Simulation summary

Within r2SCAN+rVV10, the etch step CF3I(g) → CF2 (near the surface, with no covalent bond to it) + F (on 1 Si) + I (on 1 C and 1 Si) (CF3I breaking its C-I bond) on clean (11-20) surface of 4H-SiC (1.07 nm² cell) is found to have an iodine-carbon distance in the transition-state geometry, for the bond that breaks of 2.39 Å and a ν_imag of the transition state (lower bound) of 212 1/cm.